Formula  System  Theory  Remark  Principal ⁹¹Zr hyperfine value (smallest in size) [MHz]  Principal ⁹¹Zr hyperfine value (middle in size) [MHz]  Principal ⁹¹Zr hyperfine value (largest in size) [MHz]
monoclinic zirconia  C dopant on an O site next to a Nb dopant on a Zr site, charge 0, spin 1/2, on the O site with 4 Zr at a mean 2.21 Å, about C1 symmetry, nucleus: Zr with 6 O at 2.04 to 2.29 Å and 1 C at 2.38 Å, 2.38 Å from the atom with the most spin  HSE  hardly checked against measurements for such a metal; this charge is never the stable one; the isotropic part is numerically unsure by about 3 MHz; the isotropic part lacks core polarization  -36.9  -39.4  -77.4